{"formula": "bare (100)-oriented germanium surface with asymmetric dimers in a primitive (2×2) pattern", "case": "C atom (bonded to 3 H and Si; one of 3 alike) of intact adsorbed SiHMe3, adsorbed at an areal density of 0.78/nm²", "xc": "HSE06 ΔSCF on r2SCAN+rVV10 geometries", "remark": "not checked against measurements", "core-level C 1s binding-energy shift (relative to C bonded to 3 H and Si in gaseous SiHMe3) [eV]": -0.75}